Compound  Space group  Case  Method  Remark  Result
molybdenum  Im-3m, No. 229  isolated [110] nanowire with a diameter of 1.04 nm, made, 24 atoms per unit cell, T = 300 K, transport along the wire axis  r²SCAN  not checked against measurements; magnetic here, unlike the bulk, perhaps spuriously  conductance in the ballistic limit (Fermi energy shifted by -0.2 eV) 9.22 G₀; conductance in the ballistic limit (Fermi energy shifted by -0.1 eV) 8.61 G₀; conductance in the ballistic limit (Fermi energy shifted by +0.1 eV) 7.69 G₀; conductance in the ballistic limit (Fermi energy shifted by +0.2 eV) 7.57 G₀
cobalt disilicide  Fm-3m, No. 225  isolated [110] nanowire with a diameter of 0.87 nm, made, longitudinal transport at 300 K, one 18-atom Co6Si12 unit per period  r²SCAN  not checked against measurements  conductance in the ballistic limit (Fermi energy shifted by -0.2 eV) 6.94 G₀; conductance in the ballistic limit (Fermi energy shifted by -0.1 eV) 5.87 G₀; conductance in the ballistic limit (Fermi energy shifted by +0.1 eV) 5.00 G₀; conductance in the ballistic limit (Fermi energy shifted by +0.2 eV) 5.10 G₀
gold  Fm-3m, No. 225  isolated [111] nanowire with a diameter of 0.77 nm, made, 19 atoms per unit cell, T = 300 K, transport along the wire axis  PBEsol on rescaled r²SCAN geometries  not checked against measurements; partly reconstructed from the ideal cut  conductance in the ballistic limit (Fermi energy shifted by -0.2 eV) 3.33 G₀; conductance in the ballistic limit (Fermi energy shifted by -0.1 eV) 3.37 G₀; conductance in the ballistic limit (Fermi energy shifted by +0.1 eV) 3.96 G₀; conductance in the ballistic limit (Fermi energy shifted by +0.2 eV) 4.00 G₀
Pt  Fm-3m  free-standing 1.72 nm diameter [110] nanowire, 43 atoms per repeat, 300 K, current along the wire  PBEsol  not checked against measurements; the k-mesh may miscount a channel  ballistic conductance Gb 42.0 G₀; ballistic conductance per unit area 1.39 ×10¹⁵ S/m²; ballistic conductance per unit area normalised by its bulk value 0.652; σ/σ_bulk in the constant relaxation time approximation with τ = τ_bulk 0.449
Os  P63/mmc  free-standing 0.44 nm diameter [2-1-10] nanowire, 3 atoms per repeat, 300 K, current along the wire  PBEsol on rescaled r²SCAN geometries  not checked against measurements  ballistic conductance Gb 2.53 G₀; ballistic conductance per unit area 1.28 ×10¹⁵ S/m²; ballistic conductance per unit area normalised by its bulk value 1.08; σ/σ_bulk in the constant relaxation time approximation with τ = τ_bulk 0.691; majority-spin fraction of the ballistic conductance 40 %
rhodium monosilicide  P213, No. 198  isolated [110] nanowire with a diameter of 1.07 nm, made, longitudinal transport at 300 K, one 46-atom Rh23Si23 unit per period  RPBE on rescaled r²SCAN geometries  not checked against measurements  conductance in the ballistic limit (Fermi energy shifted by -0.2 eV) 0.952 G₀; conductance in the ballistic limit (Fermi energy shifted by -0.1 eV) 1.22 G₀; conductance in the ballistic limit (Fermi energy shifted by +0.1 eV) 1.51 G₀; conductance in the ballistic limit (Fermi energy shifted by +0.2 eV) 1.22 G₀
columbium  Im-3m, No. 229  isolated [100] nanowire with a diameter of 1.32 nm, made, 25 atoms per unit cell, T = 300 K, transport along the wire axis  r²SCAN  not checked against measurements; magnetic here, unlike the bulk, perhaps spuriously; functionals differ widely on its moments; the k-mesh may miscount a channel  conductance in the ballistic limit (Fermi energy shifted by -0.2 eV) 25.3 G₀; conductance in the ballistic limit (Fermi energy shifted by -0.1 eV) 26.0 G₀; conductance in the ballistic limit (Fermi energy shifted by +0.1 eV) 23.6 G₀; conductance in the ballistic limit (Fermi energy shifted by +0.2 eV) 20.2 G₀
ruthenium monoaluminide  Pm-3m, No. 221  isolated [100] nanowire with a diameter of 1.84 nm, made, longitudinal transport at 300 K, one 60-atom Al30Ru30 unit per period  RPBE on rescaled r²SCAN geometries  not checked against measurements; functionals differ widely on its moments; the k-mesh may miscount a channel  conductance in the ballistic limit (Fermi energy shifted by -0.2 eV) 37.5 G₀; conductance in the ballistic limit (Fermi energy shifted by -0.1 eV) 36.4 G₀; conductance in the ballistic limit (Fermi energy shifted by +0.1 eV) 33.0 G₀; conductance in the ballistic limit (Fermi energy shifted by +0.2 eV) 32.1 G₀